Simulation summary

Formula & Case & Theory & Remark & Change in adsorption energy from the clean surface (positive if weaker) [eV] \\
\hline
CH3OH adsorbed on a (110) molybdenum surface already carrying 2.3 ethylcyclopentadienyl ligands per square nanometer & lateral cell area: 1.75 nm² & optB88-vdW//rev-vdW-DF2 & the same calculation in rev-vdW-DF2 missed its lab check on clean surfaces; the clean surface's cell may differ in width; it binds differently on the clean surface & 0.31 \\